Calculated properties

Within MACE-MPA-0 (machine-learned potential), orthorhombic C$_2$GeRe$_4$SiY$_2$ in Amm2, no. 38 (remark: doubtful: the cell and its end members may not have kept one structure) is found to have a mixing energy relative to YRe$_2$SiC and YRe$_2$GeC in the Cmcm structure of -1.602 meV/atom.